DFT results

| crystal | space group | theory | energy separation to the next valence band of the same spin [eV] |
|---|---|---|---|
| La2CoSnO6 | P21/c | r2SCAN+U | 0.01 |